Calculated properties

| crystal | case | functional | remark | lower principal in-plane strain from the bulk's lattice (positive if tensile) [%] | higher principal in-plane strain from the bulk's lattice (positive if tensile) [%] | energy gained by relaxing the in-plane lattice [meV per cation] |
|---|---|---|---|---|---|---|
| T-phase (P42/nmc) ZrO2 (101) film with 2 layers of metal ions and vacuum on both sides | bare slab, lateral cell dimensions optimized, areas based on the original cut, indices in the 3.6 × 3.6 × 5.2 Å basis | r²SCAN+rVV10 | not checked against measurements; the film left that phase as it relaxed, and what it became depends on the search | -6.55 | -5.12 | 245.4 |
| a free-standing (010) film of 6 cation layers cut from monoclinic (P21/c) Hf0.5Zr0.5O2 | Hf and Zr in alternate planes, in-plane lattice relaxed, with areas as cut, bare | r²SCAN+rVV10 | not checked against measurements | -2.06 | 0.20 | 13.4 |
| Pca2_1 HfO2 (010) slab in vacuum (2 cation layers) | polar direction c, at the film's own equilibrium in-plane lattice, areas of the bulk-truncated cell, no surface passivation | r²SCAN+rVV10 | not checked against measurements; the film left that phase as it relaxed, and what it became depends on the search | -1.82 | 5.59 | 92.7 |